r2SCAN meta-GGA gives an O atom (bonded to 1 Ga and 2 Zn; 3.54 Å from the defect) at an O vacancy holding one H (charge -1; as H on metal; the missing O was bonded to 1 In, 2 Ga and 1 Zn; nearest metals Ga at 1.8 Å, In at 2.5 Å, Ga at 2.5 Å, Zn at 2.7 Å and Zn at 2.9 Å) in reduced-density amorphous InGaZnO₄ (ρ = 5.53 g cm⁻³) (remark: such values missed their lab check; a learned potential made the glass; it may ionize in a larger cell; metals trap two of the electrons, and in HSE06 such forms are almost never as stable as charge +1; includes a lasting rearrangement of the glass) a ¹⁷O QCC (C_Q) of -4.73 MHz and a η_Q of 0.81.